First-principles data

ordered Sn0.25Ge0.75O2 (Cmmm), (100) surface / r2SCAN meta-GGA / surface energy: 1.15 J/m2
GaMn5B2 (I4/mcm) / r2SCAN meta-GGA / largest atomic moment: 2.72 μB / magnetisation: 1.39 T / size of the spin polarisation at Fermi level: 6 % / lead of parallel spins over the best other order: 37 meV per magnetic atom
indium tantalate (I41md), (110) surface / r2SCAN meta-GGA / surface energy: 1.14 J/m2
W3Al2N6 (P63/mcm) / HSE06 hybrid DFT / computed least direct gap: 1.62 eV / computed band gap with spin-orbit coupling: 0.88 eV
AlZnON (Pca21) / r2SCAN meta-GGA / volume: 11.0 Å³/atom
Sc5Ge3 (P63/mcm) / r2SCAN meta-GGA / net moment: 0.00 μB/atom
ZnBiF7 (Imma) / r²SCAN+rVV10 / shear modulus: 17 GPa / Young's modulus: 41 GPa
Al3Y4Sr4Ba4SiO17N2F (Pm) / r2SCAN meta-GGA / energy of formation: -3.17 eV/atom
ScSeS (Pnma) / r²SCAN+rVV10 / density: 3.56 g/cm³ / energy above competing phases: 304 meV/atom / cohesive energy: 4.81 eV/atom / states at Fermi level: 0.31 per eV per atom
Mo2WTa2O14 (Pmn21) / r²SCAN+rVV10 / energy of formation: -2.50 eV/atom
simple cubic tin / r²SCAN+rVV10 / energy of formation: 0.10 eV/atom; vs experimental value: Sn (grey, Fd-3m): formation enthalpy = -2.09 kJ/mol, or -0.0217 eV/atom (298 K, relative to white Sn)
RbSn2CN3H6Br6 (R3) / r²SCAN+rVV10 / volume: 22.1 Å³/atom